DFT results

When VW3B8 (space group P6/mmm) is calculated with PBEsol, the formation energy is -0.30 eV/atom.